Computed values

## SiHF2-SiH3 + HO2⁻ reaction in water (Si–Si bond oxidation, silicon cluster model), pathway other than the lowest located, oxidation via two or more elementary steps, 3 additional waters treated explicitly, 1 molar etchant
DLPNO-CCSD(T)/CBS//B3LYP-D4 plus ωB97M-V/SMD solvation results
remark: this method missed its lab check; rough, as a constrained structure stands in for a saddle
Gibbs energy barrier at 25 °C (largest rise from the reactants or any minimum reached first): 73.6 kJ/mol

## reaction TaH2Cp2* → TaHCp2* + H* on Si-terminated TaSi2(10-12)
harmonic transition-state theory on r²SCAN+rVV10//rev-vdW-DF2 results
remark: the same calculation in rev-vdW-DF2 missed its lab check on barriers; the barrier may be too low, as DFT didn't follow the whole path; the barrier may be far too high, as the path may not begin at the reactant's lowest pose
log10 of the forward rate constant in s⁻¹ (200 °C): 4.4
log10 of the forward rate constant in s⁻¹ (300 °C): 6.0
log10 of the forward rate constant in s⁻¹ (400 °C): 7.1
log10 of the backward rate constant in s⁻¹ (300 °C, per site at unit coverages): 6.5

## cubic In1 P1 in F-43m, uniaxial tension along [100] superimposed on a constant hydrostatic pressure of 8 GPa, other stress components relaxed, stress and strain relative to the hydrostatic state
DFT-r2SCAN results
remark: past the first instability in r2SCAN; on a coarse k-mesh that may miss the band edges
band gap (at r2SCAN's highest stress): 0.00 eV

## hydrogen interstitial defect in amorphous In-Ga-Zn oxide of metal composition In:Ga:Zn = 2:2:1, model 2 (168 atoms/cell)
HISS results
remark: a learned potential made the glass; not checked against measurements
transition level below conduction band (+1/-1, between each charge's most stable site, counting only the hydride at -1): -0.42 eV
transition level below conduction band (+1/-1, between each charge's most stable site): -0.32 eV

## beta-LiAl, (111)-oriented single crystal, current direction [10-1], completely diffuse boundary scattering at the surfaces
r²SCAN + a Boltzmann size-effect model results
remark: not checked against measurements; its bulk resistivity comes from a calculation that missed its lab check
square-wire resistivity at 295 K (5 nm wide): 119 μΩ cm
square-wire resistivity at 295 K (10 nm wide): 80.7 μΩ cm
square-wire resistivity at 295 K (20 nm wide): 59.9 μΩ cm

## gas-phase reaction SiH3(OCH2CF3) → SiH2 + CF3CH2OH
transition-state theory on r²SCAN-D4//PBE0-D3(BJ) results
remark: not checked against measurements; the saddle lies below the separated products
log10 of the high-pressure rate constant in s⁻¹ (200 °C): -20.6
log10 of the high-pressure rate constant in s⁻¹ (300 °C): -14.6
log10 of the high-pressure rate constant in s⁻¹ (400 °C): -10.4

## β-Si3N4, Si_N–O_N complex, C1 geometry, q = -2
RPBE at r²SCAN's lattice results
mean distance from O to 2 Si neighbours (for the defect's O): 1.660 Å

## a-HfO2 (6.7 OH/nm²), reaction O-[C3H9Si]* + MoO2Cl2 → O-MoOCl2(O[C3H9Si])* at a full inhibitor layer of (dimethylamino)trimethylsilane (bound by SiMe3(NMe2) + H* → SiC3H9* + C2H7N; 2.5 per nm²), less one molecule per cell,, 1.19 nm² surface unit cell, gas-phase pressure of 10 Pa
transition-state theory on optB88-vdW//r²SCAN+rVV10 results
remark: not checked against measurements; one patch of a glass that a learned potential made; with estimated vibrations
log10 of the net rate per site in s⁻¹, ignoring competing reactions (250 °C): -7.2
log10 of the net rate per site in s⁻¹, ignoring competing reactions (400 °C): -5.9
log10 of the net rate per site in s⁻¹, ignoring competing reactions (550 °C): -5.5

## SiClCH2CHCH2* → CH2CHCH2* + SiCl* on Si-terminated NiSi2(111)
harmonic transition-state theory on optB88-vdW//rev-vdW-DF2 results
remark: the same calculation in rev-vdW-DF2 missed its lab check on barriers
log10 of the forward rate constant in s⁻¹ (200 °C): 7.1
log10 of the forward rate constant in s⁻¹ (300 °C): 8.4
log10 of the forward rate constant in s⁻¹ (400 °C): 9.3
log10 of the backward rate constant in s⁻¹ (300 °C, per site at unit coverages): 11.6

## H-terminated Si0.5Ge0.5(100)-(2×1) surface with one H per dimer atom, etch step (*Si)2(*SiH)GeH + HCl(g) → (*Si)2GeHCl + *SiH2 (HCl breaking the Ge-Si dimer bond), reactant-state bonds at one Ge centre: r(Ge–H) = 1.54 Å, r(Ge–Si) = 2.40/2.41/2.44 Å, cell area = 1.22 nm²
r²SCAN+rVV10 results
remark: one random arrangement of the alloy
length of the new Ge-Cl bond in the product: 2.18 Å
length of the new Si-H bond in the product: 1.48 Å

## clean Co(0001), MoO2Cl2 adsorbed on a full inhibitor layer of (dimethylamino)trimethylsilane (bound by SiMe3(NMe2) → SiC5H14N* + ½ H2; 2.0 per nm²), supercell area of 1.47 nm²
rev-vdW-DF2//r²SCAN+rVV10 results
remark: not checked against measurements
molecular adsorption energy (negative if bound): -2.37 eV

## aqueous Si-Si bond oxidation reaction Si(OH)2F-SiH3 + H2O2 (cluster model of silicon), microsolvated by 3 additional H2O, c(etchant) = 1 mol/L, oxidation in multiple steps
ωB97M-V/SMD//B3LYP-D4 results
remark: this method missed its lab check
gas-phase electronic part of the Gibbs energy barrier at 25 °C: 3.0 kJ/mol
continuum solvation part of the Gibbs energy barrier at 25 °C: 20.6 kJ/mol
zero-point part of the Gibbs energy barrier at 25 °C: 3.7 kJ/mol
thermal enthalpy part of the Gibbs energy barrier at 25 °C: -3.2 kJ/mol
entropic (-TΔS) part of the Gibbs energy barrier at 25 °C: 58.1 kJ/mol

## Cu/c-TaN(100) (single adatom, clean distorted surface)
transition-state theory on r²SCAN+rVV10 with rev-vdW-DF2's prefactor results
remark: this method missed its lab check on barriers; the slab's magnetism may be an artefact; a soft, vacancy-free slab, unlike the real crystal
rate per path of hopping in the second easiest direction (25 °C): 2.1e+07 s⁻¹
rate per path of hopping in the second easiest direction (100 °C): 2.1e+08 s⁻¹
rate per path of hopping in the second easiest direction (250 °C): 2.9e+09 s⁻¹
rate per path of hopping in the second easiest direction (400 °C): 1.2e+10 s⁻¹

## O atom elimination from Ru(O)H2 upon gas-phase electron capture to leave the RuH2⁻ anion
PBE0-D3(BJ)//ωB97X-D3(BJ) results
remark: not checked against measurements
thermochemical threshold energy at 0 K: 4.07 eV

## rutile SnO2, orientationally averaged
PBEsol (partly with r²SCAN force constants) + Boltzmann transport (3- and 4-phonon and isotope scattering) results
remark: not checked against measurements
lattice thermal conductivity at 200 K: 64.9 W/(m K)
lattice thermal conductivity at 300 K: 38.4 W/(m K)
lattice thermal conductivity at 400 K: 26.9 W/(m K)
lattice thermal conductivity at 600 K: 16.8 W/(m K)
expt.: thermal conductivity = 30.3 W/(m K) (ceramic, 311 K, 98% SnO2, bulk density 6.62 g/cm3)

## clean Mo(110), C atom (in CH3; bonded to 3 H, and to 3 Mo of the surface) of the adsorbed product of the step GaMe3 → GaMe2* + Me*, coverage = 0.89/nm2
r²SCAN ΔSCF on r²SCAN+rVV10 geometries results
remark: not checked against measurements; the product may have lower forms
core-level C 1s binding-energy shift (relative to C bonded to 3 H and Ga in gaseous GaMe3, after adding the adsorbate-free surface's work function): -0.74 eV
initial-state part of the C 1s shift (relative to C bonded to 3 H and Ga in gaseous GaMe3, after adding the adsorbate-free surface's work function): 2.31 eV
final-state (screening) part of the C 1s shift (relative to C bonded to 3 H and Ga in gaseous GaMe3, after adding the adsorbate-free surface's work function): -3.05 eV

## Si(100)-(2×1), with one OH and one H on each dimer, and every OH on the same side of the row, band of the torsion of OH bonded to Si (one mode per cell) at the reacting site after the step O-H* + Hf(NEtMe)4 → O-Hf(NEtMe)3* + HNEtMe, 1.2 nm² cell
r²SCAN+rVV10 results
remark: the product may have lower forms
harmonic wavenumber: 813 cm-1
harmonic wavenumber with D in place of H: 595 cm-1

## clean Ru(0001), reaction [C4H9S]* + HfCpCl3 → Cl* + [C4H9S]Hf(C5H5)Cl2 (HfCpCl3 = trichloro(cyclopentadienyl)hafnium) at a full inhibitor layer of butanethiol (bound by BuSH → C4H9S* + ½ H2; 5.7 per nm²), 1.57 nm² surface unit cell, gas-phase pressure of 10 Pa
transition-state theory on rev-vdW-DF2//r²SCAN+rVV10 results
remark: not checked against measurements; from a constrained structure, not a true saddle; with estimated vibrations
Arrhenius activation energy of the reaction from the adsorbed state (250 °C): 4.55 eV
log10 of the rate constant of the reaction from the adsorbed state in s⁻¹ (250 °C): -31.9
log10 of the reaction probability per collision (250 °C): -46.5

## PH3/θ-CuAl2(001) (Al-terminated)
detailed balance with unit sticking on r²SCAN+rVV10//rev-vdW-DF2 results
remark: the same calculation in rev-vdW-DF2 missed its lab check on binding energies
log10 of the desorption rate constant in s⁻¹ (200 °C): 9.6
log10 of the desorption rate constant in s⁻¹ (300 °C): 10.4
log10 of the desorption rate constant in s⁻¹ (400 °C): 11.0

## elementary step OBO* + * → BO* + O* on Rh(211)
RPBE//rev-vdW-DF2 results
remark: not checked against measurements
reaction energy (each species adsorbed separately): 0.20 eV

## O vacancy holding two H in amorphous In-Ga-Zn oxide (In:Ga:Zn = 1:3:2), Fermi energy set to the CBM, with respect to ½O2 and ½H2
DD-PBE0 results
remark: a learned potential made the glass; not checked against measurements
standard deviation over sites of the formation energy (charge +2): 0.50 eV
standard deviation over sites of the formation energy (charge 0): 0.29 eV

## single Ag atom on freestanding 1T-HfS2 monolayer with two S vacancies at nearest sites on opposite faces
rev-vdW-DF2 on r²SCAN+rVV10 geometries results
remark: the same calculation in r2SCAN+rVV10 missed its lab check
binding energy (at its deepest site, against the free atom, positive if bound): 2.93 eV
energy relative to the free atom (at the transition state for passing through): -1.40 eV
energy relative to an adatom on the pristine sheet (at its deepest site): -1.66 eV
energy relative to an adatom on the pristine sheet (at the transition state for passing through): -0.13 eV

## amorphous gallium-zinc oxide (5:1 Ga:Zn), O atom (bonded to 4 Ga; to 3 Ga without the defect; 2.91 Å from the defect) at an O vacancy holding one H (charge -1; as H on metal; the missing O was bonded to 3 Ga; nearest metals Ga at 1.5 Å, Ga at 1.7 Å, Ga at 1.9 Å, Ga at 3.3 Å and Ga at 3.5 Å)
HSE06 on r²SCAN geometries results
remark: such values missed their lab check; a learned potential made the glass; metals trap two of the electrons, and in HSE06 such forms are almost never as stable as charge +1
quadrupole coupling C_Q of ¹⁷O: 3.37 MHz

## polar Pca2₁ Hf0.5Zr0.5O2 containing Er on 18.8% of cation sites together with compensating O-site vacancies on 4.69% of O sites, fully relaxed (zero stress), one Hf13Zr13Er6O61 SQS realization, single ferroelectric domain, Voigt axes 1 ∥ long lattice vector and 3 ∥ P counted from fluorite
r²SCAN+rVV10 results
remark: not checked against measurements; the polar phase is strongly distorted; a more distorted form of the stress-free polar phase is lower; functionals disagree widely
piezoelectric constant e33: -0.61 C/m²

## wurtzite GaN alloyed with Be and Si at 8.33% and 8.33% of the cation sites, respectively, no applied stress, one SQS realization with cell contents Ga40Be4Si4N48
DFT-PBEsol results
remark: not checked against measurements
static permittivity perpendicular to c (at fixed strain): 10.22
static permittivity along c (at fixed strain): 11.53

## gaseous CuCl(NH3), name: amminechlorocopper
PBE0-D3(BJ)//ωB97X-D3(BJ) results
remark: not checked against measurements; the double hybrid and the other functionals disagree
vertical ionization energy: 8.79 eV
adiabatic ionization energy: 8.74 eV

## amorphous 2:1:3 indium-gallium-zinc oxide, O atom (bonded to 2 In and 2 Zn; 2.83 Å from the defect) at an O vacancy holding one H (charge -1; as H on metal; the missing O was bonded to 1 In, 1 Ga and 2 Zn; nearest metals In at 1.9 Å, Ga at 1.9 Å, Zn at 2.4 Å, Zn at 2.4 Å and Zn at 3.4 Å)
DFT-r2SCAN results
remark: not checked against measurements; a learned potential made the glass; it may ionize in a larger cell; metals trap two of the electrons, and in HSE06 such forms are almost never as stable as charge +1; without the cell's charged background, about 0.2 eV higher per unit of positive charge; with the core hole its sign may differ
initial-state O 1s binding-energy shift (relative to its element's mean in the defect-free film): -0.22 eV
initial-state O 1s binding-energy shift (relative to the same atom without the defect): -0.07 eV

## amorphous 5:1:6 indium-gallium-zinc oxide, O atom (bonded to 3 In and 1 Ga at 1.86 to 2.35 Å), defect-free, melt-quenched sample 2
HSE06 on r²SCAN geometries results
remark: such values missed their lab check; a learned potential made the glass
quadrupole coupling C_Q of ¹⁷O: 3.45 MHz

## the gas-phase dissociation BMe2(NEtMe) → BMe2 + NEtMe
CCSD(T)//ωB97X-D3(BJ) results
remark: not checked against measurements
bond dissociation energy at 0 K: 5.32 eV

## amorphous InGaZnO4 (cooled at 270 K/ps), Zn atom (bonded to 4 O; 3.01 Å from the defect) at interstitial H (charge -1; as H on metal; nearest metals Zn at 1.7 Å, In at 1.8 Å, Ga at 3.0 Å, Zn at 3.0 Å and Ga at 3.5 Å)
LAK on r²SCAN geometries results
remark: such values missed their lab check; a learned potential made the glass; usually not the lowest form at this charge
quadrupole coupling C_Q of ⁶⁷Zn: -28.6 MHz

## interstitial H at the coincidence interface of Al3Sc(111) with O-terminated α-quartz SiO2(0001), one solute atom per 0.87 nm², matched at 3:4 surface cells, rotated by 30°, SiO2 strained by 1.7% and 1.7%
DFT-r2SCAN results
remark: not checked against measurements; an idealized interface, with no sites tried inside the SiO2; the partner has distorted; a lower structure may exist; the conductor would break within itself first; the fracture surfaces are metastable; the bare oxygen-rich face may have a lower form
free-surface segregation energy from an interstitial site in bulk Al3Sc (negative if bound) (solute on the Al3Sc fracture surface): -1.33 eV

## gas-phase reaction SiCl(CH3)3 + Si(NH2)(OSiH3)3 → Si(CH3)3(NHSi(OSiH3)3) + HCl, second reactant: a molecular model of an amino group on oxide; surface modeled: silicon oxynitride
ωB97X-D3(BJ) results
transition-state entropy at 298 K and 1 bar (relative to the separated reactants, singlet path, step 2 of 2): -211.4 J/(mol K)
zero-point contribution to the transition-state enthalpy (relative to the separated reactants, singlet path, step 2 of 2): -4.7 kJ/mol